Within r²SCAN-L, InLi<sub>2</sub>Ca [Fm-3m] (same cell size and shape as CaAu<sub>2</sub>In) is found to have a computed band gap of 0.00 eV.
Ti2C [Fd-3m] was studied in r²SCAN+SOC, where its computed band gap equals 0.00 eV.
RuPt [Pm-3m] (on the lattice of RuAl) was studied in GW (G0W0 from PBEsol), where its computed band gap equals 0.00 eV.
VLiBeO<sub>4</sub> [I-4] (biaxial ε<sub>∥</sub> = +0.75%, (100) plane) was studied in hybrid DFT (HSE06), where its computed band gap equals 5.28 eV.
Al<sub>3</sub>As<sub>2</sub>Sb [P31m] was studied in DFT (r2SCAN), where its computed band gap equals 1.35 eV.
Within HISS, SnPb<sub>3</sub>S<sub>4</sub> [R-3m] (+2.4% biaxial (0001) strain at constant perpendicular cell length) is found to have a computed band gap of 0.70 eV.
GaZn<sub>2</sub>MgSr [Imm2] was studied in SOGGA11, where its computed band gap equals 0.00 eV.
AuRb<sub>5</sub>I<sub>4</sub> [I4/mmm] (biaxial ε<sub>∥</sub> = +1.5%, (001) plane) was studied in mBJ, where its computed band gap equals 3.53 eV.
Within DFT (PBEsol), Tl2CdZnF6 [P4/mmm] (+1.2% biaxial strain in the (001) plane) is found to have a computed band gap of 3.62 eV.
Within HLE16, Na<sub>2</sub>GeBr<sub>2</sub>Cl<sub>2</sub> [Cmmm] is found to have a computed band gap of 3.67 eV.
ordered AlP<sub>0.8</sub>As<sub>0.2</sub> [I-4m2] (uniaxial [100] strain of -3.6%, laterally clamped) was studied in MS-B86bl, where its computed band gap equals 1.48 eV.
Li2HgBr4 [P-42m] was studied in TASK, where its computed band gap equals 3.40 eV.
Within HISS, Cu2In [Cmcm] (at 8 GPa) is found to have a computed band gap of 0.00 eV.
Ag<sub>2</sub>BeI<sub>2</sub>Br<sub>2</sub> [Fmm2] was studied in CAM-B3LYP, where its computed band gap equals 6.31 eV.
PH<sub>4</sub>Br (phosphonium bromide) [P4/nmm] (+4.5% shear deformation between [100] and [001]) was studied in HSE06+D3, where its computed band gap equals 5.28 eV.
Within hybrid DFT (HSE06), VRu2Ga [Fm-3m] is found to have a computed band gap of 0.00 eV.